Compound & Space group & Functional & m_h* (harmonic average over directions) [m_e] \\
\hline
orthorhombic Ta3N5 & - & revPBE & 0.561 \\
Al4Sb3As & P-43m & revPBE+D3(BJ) & 0.183 \\